First-principles data

Task: estimate the r2SCAN+D3(BJ) result for a nanosheet of PdSeS (P3m1) (5L).
Answer: N(E) within ~0.2 eV of E_F 0.320 states/eV per atom

Q: What does r2SCAN give for a neutral missing Ge atom in Y₄Pd₃Ge (Pmm2) (32-site supercell, all Δμ = 0 relative to the elemental phases)?
A: The defect formation energy is 2.15 eV.

Q: What does DD-RSH-CAM give for a substitutional Si impurity at the C site in trigonal silver fulminate (AgNCO) (R-3) (1-in-6 replacement)?
A: The calculated widest DOS gap near the Fermi level E_F is 3.813 eV and the calculated ε(lowest unoccupied) − ε(highest occupied) is 3.813 eV.

Q: What does r2SCAN+rVV10 give for a neutral interstitial H atom in MgHfNi₄ (F-43m) (24-site supercell, all Δμ = 0 relative to the elemental phases)?
A: The defect formation energy is 0.29 eV.

Task: estimate the HSE06 result for a substitutional Sb impurity at the Zn site in Sr-hardystonite (Sr₂ZnSi₂O₇) (1-in-4 replacement).
Answer: unit-cell parameter a 8.197 Å, lattice constant c 5.165 Å, average distance from the impurity site to the 4 nearest atoms 2.223 Å and change in average atomic volume 4.175 %

Task: estimate the r2SCAN+D3(BJ) result for a sheet of TiTe (P4/nmm) (4 layers).
Answer: work function 3.83 eV

Task: estimate the r2SCAN+SOC result for the (110) Ta₅Mo surface (P4/mmm) (slab thickness = 9.2 Å) (remark: doubtful: it includes the strain energy of another functional's geometry).
Answer: specific surface energy 2.64 J m-2

Task: estimate the PBEsol result for ZrMn₆AlSn₅ (P-6m2).
Answer: formation energy per atom -0.17 eV atom⁻¹

Q: What does PBEsol give for a neutral missing Ag atom in Ba₂AgCu (P-1) (32 atoms/cell)?
A: The N(E) within ~0.4 eV of E_F is 0.774 states/eV per atom.

Task: estimate the WC result for a neutral missing Zn atom in Ni₃ZnSi₂ (P6/mmm) (36-site supercell, all Δμ = 0 relative to the elemental phases) (remark: doubtful: it includes the strain energy of another functional's geometry).
Answer: defect formation energy 2.14 eV

Task: estimate the PBEsol+U result for a neutral V vacancy in Mg2V2O7 (C2/c) (44-atom cell) (remark: doubtful).
Answer: calculated widest DOS gap near the Fermi level E_F 1.496 eV

Q: What does optPBE-vdW give for HfZrTiTeSe₅ (Cm)?
A: The N(E) within ~0.4 eV of E_F is 0.305 states/eV per atom.

Task: estimate the PBEsol result for the (010) surface of Zn5S2SeTe2 (Cm) (8.1 Å film).
Answer: calculated E_g (direct) 2.070 eV

Task: estimate the HSE06 result for a substitutional Nb impurity at the Al site (11-fold site) in Cu₂Al₃ (P-3m1) (1-in-18 replacement).
Answer: N(E) within ~0.4 eV of E_F 0.245 states/eV per atom

Task: estimate the r2SCAN result for the (001) TlHfSe₂Cl surface (P2₁/m) (slab thickness = 8.5 Å).
Answer: specific surface energy 0.10 J m-2

Task: estimate the PBEsol result for HfZrMoZn (F-43m) (remark: without LO-TO splitting).
Answer: highest phonon wavenumber at q = 0 (without LO–TO splitting) 195 cm^-1

Task: estimate the optB86b-vdW result for Sc₃SiSe (P2₁/m).
Answer: N(E) within ~0.2 eV of E_F 1.053 states/eV per atom

Task: estimate the r2SCAN+SOC result for Sc₄Ir₂PdZn (R-3m).
Answer: N(E) within ~0.4 eV of E_F 0.502 states/eV per atom

Task: estimate the r2SCAN+D3(BJ)-ATM result for LaScZn₈Ga₄ (C2/m).
Answer: formation energy per atom -0.30 eV atom⁻¹

Task: estimate the PBEsol result for a neutral missing In atom (site 1 of 3) in Mg₂In₅Bi (Pbam) (32 atoms/cell).
Answer: N(E) within ~0.4 eV of E_F 0.453 states/eV per atom

Task: estimate the rev-vdW-DF2 result for a sheet of WMo2Se4Te2 (Cm) (1 layer).
Answer: calculated energy band gap 1.38 eV

Task: estimate the PET-OMat-S (machine-learned potential) result for SnHgMg2S3Te (Imm2).
Answer: modulus of rigidity (Hill average) 9.73 GPa, VRH Young's modulus 27.08 GPa, Γ-point frequency of the computational cell's topmost phonon branch 346.1 cm^-1, ν_VRH 0.391, longitudinal wave speed c_L in a polycrystal 3.273 km s⁻¹ and S-wave velocity of the polycrystalline material 1.383 km s⁻¹

Q: What does OFR2 give for BaW₄O₁₂ (Im-3m)?
A: The N(E) within ~0.4 eV of E_F is 0.165 states/eV per atom.

Task: estimate the PBEsol result for BaPtNiAl₅ (Imm2).
Answer: formation energy per atom -0.63 eV atom⁻¹

Task: estimate the BEEF-vdW result for the (11-20) Co₄PdNi surface (P-6m2) (slab thickness = 5.1 Å).
Answer: N(E) within ~0.2 eV of E_F 1.116 states/eV per atom and largest atomic spin magnetic moment 1.921 Bohr magnetons

Task: estimate the HISS result for neutral Mn on the Sn site in Zr₆MnSn₂ (P-62m) (27 atoms/cell) (remark: doubtful: the cells may be in different spin or electronic states, so their differences needn't come from the stated change).
Answer: N(E) within ~0.4 eV of E_F 0.649 states/eV per atom, DOS spin polarization near E_F 4.67 % and net μ_spin per cell 10 Bohr magnetons

Q: What does r2SCAN give for the (110) ScV₂ surface (I4/mmm) (slab thickness = 9.0 Å)?
A: The work function is 4.00 eV.

Q: What does r2SCAN+D3(BJ) give for AlSiS₃ (P-31m)?
A: The directionally averaged hole effective mass (harmonic mean) is 1.329 m_0, the modulus of rigidity (Hill average) is 24.14 GPa, the VRH Young's modulus is 60.87 GPa, the elastic stiffness c11 is 177.2 GPa, the elastic stiffness c12 is 42.42 GPa and the elastic stiffness c13 is 6.58 GPa.

Q: What does PBEsol give for neutral Co on the Ni site (site 3 of 3) in CoNi₇ (P-6m2) (24-atom supercell, Ni-rich conditions)?
A: The defect formation energy is -0.27 eV.

Q: What does r2SCAN give for Co₅In₂Ni (Cm)?
A: The N(E) within ~0.4 eV of E_F is 0.848 states/eV per atom, the DOS spin polarization near E_F is -63.16 % and the largest atomic spin magnetic moment is 2.127 Bohr magnetons.

Task: estimate the r2SCAN result for TmCo₂Ge₂ (I4/mmm).
Answer: net spin moment 0.31 μB per atom

Q: What does r2SCAN+D3(BJ) give for a nanosheet of InGaSSe₂ (R3m) (1 monolayer) (remark: doubtful)?
A: The VBM depth below vacuum is 4.92 eV.